First-principles data

DFT-PBEsol gives InGaAlN3 (Cm, monoclinic) a bulk modulus B of 172 GPa. DFT-PBEsol predicts that Mo6GaSb (Pm-3, cubic) has a bulk modulus B of 243 GPa. SevenNet-l3i5 (machine-learned potential) gives ordered In0.25Al0.75Bi (P3m1, trigonal) a bulk modulus B of 36 GPa. MACE-MPA-0 (machine-learned potential) predicts that CaZr2Pt3 (P4/mmm, tetragonal) has a bulk modulus B of 105 GPa. DFT-r2SCAN predicts that rock-salt ZrC (Fm-3m) has a bulk modulus B of 231 GPa. As measured, ZrC (Fm-3m) has a bulk modulus of 214.2 GPa (NaCl type (B1), 298 K, porous sample, density 6.118 g/cm3). DFT-PBEsol predicts that NaCa2BiO (P4/mmm) has a bulk modulus B of 53 GPa. MACE-MPA-0+D3(BJ) (machine-learned potential) gives LiAgIn2Se4 (I-4, tetragonal) a bulk modulus B of 42 GPa. PET-OMat-S (machine-learned potential) predicts that TiCr3Al2 (P4/mmm) has a bulk modulus B of 96 GPa. PET-OMat-S (machine-learned potential) predicts that Mg2Cd3HgS6 (P3m1, trigonal) has a bulk modulus B of 53 GPa. DFT-PBEsol predicts that Ni2CuMg3 (P-3m1, trigonal) has a bulk modulus B of 90 GPa. DFT-PBEsol gives Ta2NbIr (Ama2, orthorhombic) a bulk modulus B of 255 GPa. SevenNet-0 (machine-learned potential) gives Ru2PdPtO8 (Immm) a bulk modulus B of 235 GPa.